## Pd4In3GaSn4 in P-43m
DFT-HSE06 results
electronic DOS in a window of about ±0.4 eV centered on the Fermi energy: 0.327 states/eV per atom
highest Γ-point phonon frequency of the simulation cell: 176.0 cm^-1
mixing enthalpy with respect to F-43m PdInSn and F-43m PdGaSn: 5.324 meV per atom

## Ag2AcScSe4 in P2/m
EV93 results
effective mass of electrons: 0.71 m_0

## orthorhombic zinc gallium silicide (ZnGa3Si4) in Imm2
PET-OMAD-S (machine-learned potential) results
lowest optical phonon frequency at Γ (imaginary shown as negative): 21.66 cm^-1

## tetragonal ordered Sr0.5Ca0.5NbNO2 in I4mm
DFT (LDA) results
remark: doubtful: it includes the strain energy of another functional's geometry
mixing enthalpy with respect to P4mm SrNbNO2 and P4mm CaNbNO2: 2.689 meV per atom

## rhombohedral ordered CdS0.75Se0.125Te0.125 in R3m, uniaxial strain ε = -2% along [0001]
DFT-PBEsol results
E(ε) − E(0): 2.114 meV per atom
uniaxial normal stress (compression negative): -1.283 GPa

## L21 TiCo2Mn
PBEsol+DMFT results
largest lasting magnetic moment of any d shell in the paramagnetic regime: 3.518 Bohr magnetons
instantaneous d-shell moment (maximum over sites): 3.680 Bohr magnetons

## orthorhombic yttrium tungsten oxide (YWO4) in Cmmm, (001) in-plane biaxial strain of -1%
PET-OMAD-S (machine-learned potential) results
lowest optical phonon frequency at Γ (imaginary shown as negative): 46.14 cm^-1

## tetragonal Ag2KPTe4 in I-42m
DFT-PBEsol results
V/N: 31.3 Å^3/atom